clean C54-TiSi₂(001) relative to a-SiO₂ with a surface coverage of 4.1 OH nm⁻², initial uptake of MoCl5 after the inhibitor pyridine (100 Pa; a full layer wherever it stays), precursor at 10 Pa
functional: transition-state theory on optB88-vdW//r2SCAN+rVV10 (no better than guessing on published processes)
remark: r2SCAN+rVV10 missed its lab check on sticking probabilities; first steps on ideal surfaces, not a film's selectivity; one patch of a glass that a learned potential made; the slab has a lower form; this approach missed its lab check on selectivity; uptake on SiO2 may be too low; uptake on TiSi2(001) is rough
log₁₀ of the uptake-rate ratio of TiSi₂(001) to SiO₂ at 250 °C: 0.0